Computed values

According to r2SCAN + SOC, electrons in BaZnOTe (P63mc) has a thermoelectric power (TEP) at 300 K with doping of 1e+18 per cubic centimetre of -342 μV/K, a thermoelectric power (TEP) at 300 K with doping of 1e+19 per cubic centimetre of -176 μV/K, a thermoelectric power (TEP) at 300 K with doping of 1e+20 per cubic centimetre of -71 μV/K and a thermoelectric power (TEP) at 300 K with doping of 1e+21 per cubic centimetre of -40 μV/K.

According to r2SCAN, ordered Mg0.2Zn0.8Se (#156) (remark: signs depend on the cell's orientation) has a piezoelectric constant e15 of 0.09 C m⁻², a piezoelectric constant e22 of 0.05 C m⁻², a piezoelectric constant e31 of 0.09 C m⁻² and a piezoelectric constant e33 of -0.08 C m⁻².